Q: What does HSE06 give for Cu3Ni2Co2 (space group Imm2, #44) (at 4 GPa)?
A: The density of electronic states g(E) within roughly 0.2 eV on either side of the Fermi level is 0.329 states/eV per atom, the near-E_F spin polarization is -32.48 % and the maximum atom-resolved spin moment is 2.215 μ_B.

Q: What does PBEsol give for NiAs-type AlAs (space group P63/mmc) (+2% biaxial strain in the (0001) plane)?
A: The density of electronic states g(E) within roughly 0.2 eV on either side of the Fermi level is 0.176 states/eV per atom, the mean Fermi speed is 7.323 10⁵ m/s, the elastic strain energy is 5.705 meV per atom and the mean in-plane normal stress in the tension-positive convention is 2.896 GPa.